First-principles data

CsCl-type MgRh [Pm-3m, cubic], (110) face, 13.1-Å-thick slab
functional: DFT (PBEsol)
density of states N(E) averaged over approximately E<sub>F</sub> ± 0.2 eV: 0.774 states/eV per atom

W2Mo5 [C2/m]
functional: DFT (PBE)
density of states N(E) averaged over approximately E<sub>F</sub> ± 0.2 eV: 0.565 states/eV per atom

Re2Cr [P-3m1], (0001) surface, 13.1 Å film
functional: DFT (PBEsol)
remark: doubtful
density of states N(E) averaged over approximately E<sub>F</sub> ± 0.2 eV: 1.044 states/eV per atom

Mo<sub>2</sub>AsP [Pmc2<sub>1</sub>, orthorhombic], (010) face, 19.2-Å-thick slab
functional: DFT (PBE)
density of states N(E) averaged over approximately E<sub>F</sub> ± 0.2 eV: 0.641 states/eV per atom

rock-salt TiC [Fm-3m, cubic], (110) face, 19.9-Å-thick slab
functional: DFT (PBEsol)
density of states N(E) averaged over approximately E<sub>F</sub> ± 0.2 eV: 0.266 states/eV per atom

TiRh [P-6m2, hexagonal], (11-20) face, 10.0-Å-thick slab
functional: WC
density of states N(E) averaged over approximately E<sub>F</sub> ± 0.2 eV: 1.287 states/eV per atom

Sr, (311)-oriented slab, approximately 8 Å thick
functional: DFT (PBE)
density of states N(E) averaged over approximately E<sub>F</sub> ± 0.2 eV: 1.501 states/eV per atom

Ta2NbP3 [Amm2]
functional: DFT (PBE)
density of states N(E) averaged over approximately E<sub>F</sub> ± 0.2 eV: 0.167 states/eV per atom